Task: estimate the ωB97M-V//r2SCAN+rVV10 result for the reaction Si(NCO)4 → SiC4N4O4(CH3)* (in which the surface's Si-C bond parts, with what it took from the surface in brackets) on methyl-terminated amorphous SiO2 with residual OH (2.8 Si-CH3 and 1.4 OH per nm²), a model of SiOCH (in-plane cell area 1.45 nm²) (remark: not checked against measurements; one patch of a glass that a learned potential made; the slab may have a lower form).
Answer: reaction energy (from the separated reactants to the adsorbed products) -1.35 eV

Task: estimate the ωB97M-V//r2SCAN+rVV10 result for the reaction Hf(NMe2)4 → HfC8H24N4(H)* (in which the surface's O-H bond parts, with what it took from the surface in brackets; Hf(NMe2)4 = tetrakis(dimethylamido)hafnium) at a full inhibitor layer of butyl(dimethylamino)dimethylsilane (bound by SiMe2(nBu)(NMe2) + H* → SiC6H15* + C2H7N; 2.5 per nm²) on amorphous HfO2 with 6.7×10¹⁴ OH/cm² (in-plane cell area 1.19 nm²) (remark: not checked against measurements; a product has no bond to the surface, and might desorb; one patch of a glass that a learned potential made).
Answer: reaction energy (from the separated reactants to the adsorbed products) -0.19 eV